Simulation summary

Si-III, substitutional As dopant, 1 of 32 replaced
functional: AM05
calculated E$_{LUMO}$ − E$_{HOMO}$: 0.000 eV

Al$_{2}$Ga$_{2}$AsPSb$_{2}$ (Pm, #6), neutral antisite Al on the Sb sublattice (site 2 of 2), 32-atom simulation cell
functional: DFT (PBEsol)
calculated E$_{LUMO}$ − E$_{HOMO}$: 0.000 eV

ordered Ba$_{0.5}$Sr$_{0.5}$Al$_{4}$ (C2/m, #12)
functional: DFT (r2SCAN)
calculated E$_{LUMO}$ − E$_{HOMO}$: 0.074 eV

PbGeO$_{4}$ (Cmmm, #65), Sb substituting for Pb, 1 of 4 replaced
functional: DFT (PBE)
calculated E$_{LUMO}$ − E$_{HOMO}$: 0.000 eV